Crystal	Symmetry	Case	Functional	Remark	Surface energy γ [J/m²]
ordered Cd0.25Zn0.75S	P3m1	(11-20) surface, film thickness 5.9 Å	PBE+D3(BJ)	doubtful: it includes the strain energy of another functional's geometry	0.70
delta-tungsten mononitride	P-6m2	(11-20) surface, film thickness 7.2 Å	DFT-PBE	-	1.79
ordered Hf0.5Zr0.5O2	P21	(100) surface, film thickness 15.3 Å	MACE-MPA-0 (machine-learned potential)	-	1.39
hexagonal lithium peroxide	P63/mmc	(11-20) surface, film thickness 7.9 Å	rSCAN	doubtful: it includes the strain energy of another functional's geometry	1.03
ordered Al0.25Ga0.75N	Cm	(010) surface, film thickness 6.3 Å	PET-OMat-S (machine-learned potential)	-	1.79
FeB-type hafnium monosilicide	-	(001) surface, film thickness 10.5 Å	PET-OMAD-S (machine-learned potential)	-	2.33
TiNbSiGe	Cm	(010) surface, 3.6 Å film	PET-OMat-S (machine-learned potential)	-	1.54
NiHI	P63/mmc	(11-20) surface, film thickness 11.1 Å	vdW-DF	-	0.32